GGA-PBEsol gives Ca and Ti co-doped wurtzite AlN (16.7% and 16.7% of cation sites, respectively) ((0001) film biaxially strained by -1%, one Al32Ca8Ti8N48 SQS, P reversal in 48 f.u., lowest path found, path unconstrained) (remark: not checked against measurements) a switching barrier of 58.3 meV per formula unit.
HSE06 on r²SCAN+rVV10 geometries gives polar orthorhombic (Pca21) ZrO2 with V on 12.5% of the cation sites and N on 6.25% of the anion sites (no applied stress, one quasirandom Zr28V4O60N4 supercell, lowest-energy route found for polarity inversion of 32 f.u., path unconstrained) (remark: not checked against measurements; the polar phase is strongly distorted; a more distorted form of the stress-free polar phase is lower; its saddle is one of uniform reversal) a switching barrier of 23.0 meV per formula unit.
LDA gives wurtzite GaN doped with 25% Nd on the cation sites (zero stress, single Ga36Nd12N48 SQS, homogeneous polarization switching via the nonpolar h-BN-like phase) (remark: not checked against measurements) a switching barrier of 350.4 meV per formula unit, an energy of the reversed state relative to the start, with the dopants left in place of 12.1 meV per formula unit and a spontaneous polarization (half the charge switched along c) of 115.4 μC/cm².
r²SCAN+rVV10 gives ZrO2:(Sr,Mo) in the polar Pca2₁ phase, on 6.25% and 6.25% of cation sites respectively (unstressed, a single quasi-random Zr28Sr2Mo2O64 supercell, uniform P reversal in which polar and spacer layers trade places) (remark: not checked against measurements) a switching barrier of 14.9 meV per formula unit, an energy of the reversed state relative to the start, with the dopants left in place of -5.6 meV per formula unit and a spontaneous polarization (half the charge switched along c) of 51.0 μC/cm².
r²SCAN gives Sr and Hf co-doped wurtzite GaN (4.17% and 4.17% of cation sites, respectively) (zero stress, single Ga44Sr2Hf2N48 SQS, homogeneous polarization switching via the nonpolar h-BN-like phase) (remark: not checked against measurements) a switching barrier of 436.0 meV per formula unit, an energy of the reversed state relative to the start, with the dopants left in place of 6.4 meV per formula unit and a spontaneous polarization (half the charge switched along c) of 128.3 μC/cm².
LDA gives Pca2₁ Hf0.25Zr0.75O2 with 3.12% Ge on the cation sites (no applied stress, one quasirandom Zr24Hf7GeO64 supercell, lowest-energy route found for polarity inversion of 32 f.u., path unconstrained) (remark: not checked against measurements) a switching barrier of 23.9 meV per formula unit.
GGA-PBEsol gives polar orthorhombic (Pca21) HfO2 with Sc on 9.38% of the cation sites and V on 9.38% of the cation sites (stress-free, one quasi-random Hf26Sc3V3O64 cell, lowest unconstrained path found for polarization reversal in 32 formula units) (remark: not checked against measurements) a switching barrier of 27.3 meV per formula unit.
GGA-PBEsol gives polar orthorhombic (Pca21) ZrO2 with Sr on 6.25% of the cation sites and compensating vacancies on 3.12% of the O sites ((001) film at -2% biaxial strain, one quasi-random Zr30Sr2O62 cell, lowest unconstrained path found for polarization reversal in 32 formula units) (remark: not checked against measurements; the path passes a structure below both polar states) a switching barrier of 11.0 meV per formula unit.
GGA-PBEsol gives Mg and Ti co-doped wurtzite AlN (16.7% and 16.7% of cation sites, respectively) ((0001) film biaxially strained by -1%, one Al32Mg8Ti8N48 SQS, P reversal in 48 f.u., lowest path found, path unconstrained) (remark: not checked against measurements) a switching barrier of 70.2 meV per formula unit.
r²SCAN+rVV10 gives wurtzite AlN doped with 8.33% Fe on the cation sites (no applied stress, one quasirandom Al44Fe4N48 supercell, lowest-energy route found for polarity inversion of 48 f.u., path unconstrained) (remark: not checked against measurements) a switching barrier of 91.5 meV per formula unit.
GGA-PBEsol gives orthorhombic (oIII, Pca2_1) Hf0.5Zr0.5O2 with 3.12% of its oxygen sites left vacant without charge compensation ((111) film with ε_xx = ε_yy = 0% in the film plane, one Hf16Zr16O62 SQS supercell, homogeneous reversal, former spacer layers carrying the polarization afterwards and former polar layers acting as spacers) (remark: not checked against measurements) a switching barrier of 63.0 meV per formula unit, an energy of the reversed state relative to the start, with the dopants left in place of 14.8 meV per formula unit and a spontaneous polarization (half the charge switched along c) of 55.5 μC/cm².
r²SCAN gives polar orthorhombic (Pca21) ZrO2 with Ta on 6.25% of the cation sites and N on 3.12% of the anion sites (stress-free, one quasi-random Zr30Ta2O62N2 cell, uniform polarization reversal through the tetragonal structure) (remark: not checked against measurements) a switching barrier of 41.6 meV per formula unit, an energy of the reversed state relative to the start, with the dopants left in place of 1.1 meV per formula unit and a spontaneous polarization (half the charge switched along c) of 51.1 μC/cm².